Simulation summary

* Ag25Bi3O18 in P-3: DFT-r2SCAN calculated band gap 0.4 eV
* NH4CaCl3 in Pmc21: DFT-HSE06 calculated band gap 6.4 eV
* Ba2FO3Y in P4/nmm, No. 129: DFT-HSE06 calculated band gap 4.9 eV
* Pt2RhZn4 in I4/mmm, No. 139: DFT-r2SCAN calculated band gap 0.0 eV
* AlHfRuSc in P4mm, No. 99: DFT-r2SCAN calculated band gap 0.0 eV
* MnO6WZn2 in P2_1/c, No. 14: DFT-HSE06 calculated band gap 2.6 eV
* K3Mo4O13F·3H2O in P-1, No. 2: DFT-HSE06 calculated band gap 4.8 eV
* Ba3KO6Ta in R-3c, No. 167: DFT-HSE06 calculated band gap 5.0 eV
* calcium hexafluoroplatinate (CaPtF6) in R-3, No. 148: GW (G0W0 from r2SCAN) calculated band gap 7.1 eV
* CaGe7N10 in Pc, No. 7: DFT-HSE06 calculated band gap 3.7 eV
* HgTe2Zn in I-42d, No. 122: GW (G0W0 from r2SCAN) calculated band gap 1.1 eV
* Au2BaSiTe4 in I222, No. 23: DFT-HSE06 calculated band gap 0.5 eV
* Fe3Ni2Rh2 in C2/m: DFT-HSE06 calculated band gap 0.0 eV
* Fe3GeTa2 in P6_3/mmc, No. 194: DFT-HSE06 calculated band gap 0.0 eV
* FNaO4SZn in C2/c, No. 15: DFT-HSE06 calculated band gap 6.7 eV
* BiO4Rb2Tl in I-4, No. 82: DFT-HSE06 calculated band gap 1.9 eV
* Ni5PdPt4 in P4/mmm, No. 123: DFT-HSE06 calculated band gap 0.0 eV
* As2Ni7P2Si in I4/mmm, No. 139: DFT-HSE06 calculated band gap 0.0 eV
* HgO2Sr in R-3m, No. 166: GW (G0W0 from r2SCAN) calculated band gap 4.6 eV
* Hf3Zn11 in Immm, No. 71: DFT-r2SCAN calculated band gap 0.0 eV
* AgNp3Rb2S8 in P1, No. 1: DFT-HSE06 calculated band gap 0.8 eV
* C40H20F10O6 in P-1: r2SCAN+rVV10 calculated band gap 2.0 eV
* Br5HfIRb2 in I4mm, No. 107: DFT-HSE06 calculated band gap 3.7 eV
* C9H12O5 in P2_1, No. 4: r2SCAN+rVV10 calculated band gap 5.0 eV
* As2CeCsCu2 in P-3m1, No. 164: DFT-r2SCAN calculated band gap 0.0 eV
* AlMgZn2 in P4/mmm, No. 123: DFT-r2SCAN calculated band gap 0.0 eV
* Rb2AgSc3F12 in R-3m: DFT-HSE06 calculated band gap 5.5 eV
* YScAs2 in P4/mmm: DFT-HSE06 calculated band gap 0.0 eV
* B2FeO4 in P-1, No. 2: GW (G0W0 from r2SCAN) calculated band gap 3.1 eV
* Al2FK4Nb11O20 in I4/mmm, No. 139: DFT-HSE06 calculated band gap 1.1 eV
* CdCu2S2Se2Si in C2, No. 5: DFT-HSE06 calculated band gap 1.9 eV
* CsCd2VCl8 in P-1: DFT-HSE06 calculated band gap 2.9 eV